[an optimally tuned hybrid (PBE-based)] Ga2GeS [I-42d]: tuned percentage of short-range HF exchange = 24.9 %, quadratic spread of the Wannier function used to tune the functional = 4.50 Å²
[DFT-r2SCAN] wurtzite-stannite Ag2ZnSnS4: magnetization M = 0.00 μB/atom
[r²SCAN+rVV10] ZnTe2 [Pa-3]: magnetization M = 0.00 μB/atom
[r²SCANh] KHI2 [Pnnm]: theoretical band gap = 5.17 eV
[DFT-HSE06] Ga2TiO5 [Pnma]: theoretical direct band gap = 4.34 eV, theoretical electronic band gap E_g with SOC included = 4.34 eV
[G0W0 with spin-orbit coupling] TiAuIn [F-43m]: theoretical band gap = 0.38 eV
[DFT-r2SCAN] La2MgPd [P4/mmm]: magnetization M = 0.00 μB/atom
[DFT-HSE06] Cs2Li2HfO4 [C2/m], temperature: 300: phonon thermal conductivity in the direction of highest conductivity at 300 K from HSE06 Boltzmann transport calculations = 0.86 W m⁻¹ K⁻¹, isotropic average of κ_l at 300 K in the absence of isotopic disorder (HSE06 Boltzmann transport calculation) = 0.77 W m⁻¹ K⁻¹, Γ_4ph/Γ_total of heat-carrying modes (300 K, BTE, HSE06) = 22.0 %, Λ_50 at 300 K (phonon BTE, HSE06) = 1.5 nm, a-axis lattice thermal conductivity at 300 K (BTE, HSE06) = 0.73 W m⁻¹ K⁻¹, phononic thermal conductivity κ_ph parallel to the crystallographic b axis at 300 K from the BTE at the HSE06 level = 0.86 W m⁻¹ K⁻¹
[DFT-HSE06] (NO)(PF6) [P2_13]: theoretical band gap = 4.65 eV
[DFT-r2SCAN] Li4Be2As2S [P-3m1], carriers: holes, per-atom: 0.05: superconducting critical temperature T_c at a hole concentration of 0.05 per atom in r2SCAN = 0.7 K, anisotropic T_c at a doping of 0.05 holes per atom (r2SCAN) = 0.7 K, r2SCAN λ_ep at a hole doping of 0.05 h⁺/atom = 0.37, Allen–Dynes log-average phonon frequency (0.05 holes/atom, r2SCAN) = 27.3 meV
[DFT-r2SCAN] Sr3Ca2Pt4Zn2P6 [P-3m1]: mean atomic volume = 20.8 Å³/atom
[DFT-r2SCAN] LiGa2Al (101) [P4/mmm]: γ_surf = 0.75 J/m2
[DFT-r2SCAN] AgCuF5 [P-1]: max. atomic moment = 1.05 Bohr magnetons, saturation magnetic polarisation J_s = 0.00 T, magnetic energy difference ΔE = E_other − E_FM (lowest-energy other order) = -116.1 meV per magnetic atom
[DFT-HSE06] ordered Hg0.25Zn0.75Te [I-42m]: theoretical band gap = 1.63 eV
[DFT-PBEsol] Cs6ZnTl6Ge6 (4-1-32) [R-3] (remark: perhaps lowered by a distortion): γ_surf = 0.20 J/m2
[DFT-r2SCAN] CsTl3Sn4S6 [P2_1]: theoretical band gap = 1.43 eV
[r²SCAN+U] BiGaO3 [R3c]: mean atomic volume = 12.1 Å³/atom
[DFT-r2SCAN] Ba4Re6O19 [I23]: theoretical band gap = 0.00 eV
[r²SCAN's bands fitted to HSE06's (with spin-orbit coupling)] Sc2S3 [Fddd]: band gap used in the calculation (HSE06 with spin-orbit coupling) = 1.96 eV
[DFT-r2SCAN] GdSiBO5 [P21/c] (remark: without scattering by spins): aa component of the lattice thermal conductivity tensor at 300 K (BTE with r2SCAN force constants) = 5.42 W m⁻¹ K⁻¹, lattice thermal conductivity along the b axis at 300 K (BTE, r2SCAN) = 6.24 W m⁻¹ K⁻¹, lattice thermal conductivity along the c axis at 300 K (BTE, r2SCAN) = 6.76 W m⁻¹ K⁻¹, average lattice thermal conductivity κ_L at 300 K without isotope scattering (Boltzmann transport equation, r2SCAN) = 6.21 W m⁻¹ K⁻¹, largest eigenvalue of κ_lat (r2SCAN, phonon BTE, T = 300 K) = 6.87 W m⁻¹ K⁻¹
[r²SCAN+rVV10] Cs2CdGeTe4 (001) [C2/c]: γ_surf = 0.21 J/m2
[r²SCAN+rVV10] CsW2(NO2)F14 [Pa-3]: mean atomic volume = 15.0 Å³/atom
[DFT-r2SCAN] Ca4Sc2O5 [P-3m1]: E_form = -2.80 eV per atom
[r²SCAN with the gap of G0W0 from r²SCAN, with independent particles] Cs2SnI6 [Fm-3m], gap: G0W0, wavelength: 193, period: 100, width: 30, height: 150: index of refraction of the film at 193 nm = 2.27, thin-film extinction coefficient (k) at λ = 193 nm = 0.59
[Boltzmann equation in PET-MAD, on a structure that the potential relaxed and DFT didn't] Lu3NbO7 [P21/c], temperature: 300: MLIP-BTE ⟨κ_lat⟩ at 300 K = 2.19 W m⁻¹ K⁻¹, lattice thermal conductivity (LTC) along the highest-LTC direction, MLFF-based BTE, 300 K = 2.88 W m⁻¹ K⁻¹, lattice thermal conductivity along the least conductive direction at 300 K (BTE, machine-learned potential) = 1.53 W m⁻¹ K⁻¹, ratio of largest to smallest principal lattice thermal conductivity at 300 K from the phonon Boltzmann equation with a machine-learnt potential = 1.88, average isotopically pure lattice thermal conductivity at 300 K (BTE, machine-learning potential) = 2.20 W m⁻¹ K⁻¹, MLIP-BTE average phonon linewidth normalized by frequency at 300 K = 2.88 %
[HSE06, without spin-orbit coupling] ordered Mg0.5Zn0.5O [I4_1/amd], wavelength: 193, thickness: 1200, diameter: 40, bias: 3, gap: HSE06, bands: semilocal: theoretical band gap energy E_g of the photodiode material = 3.76 eV
[DFT-r2SCAN] ordered Hf0.5Ti0.5N [R-3m]: mean atomic volume = 10.6 Å³/atom
[DFT-r2SCAN] Ba2Bi2O [Pccm]: magnetization M = 0.00 μB/atom
[DFT-HSE06] LuTe2 [C2/m]: theoretical band gap = 0.64 eV
[HSE06+D3] CuCdAuSiTe4 [I-4]: theoretical band gap = 1.06 eV
[r²SCAN+rVV10] C15 Laves phase TaV2 (331): γ_surf = 3.29 J/m2
[r²SCAN+U] NaCoO2 [Pna2_1]: E_form = -1.40 eV per atom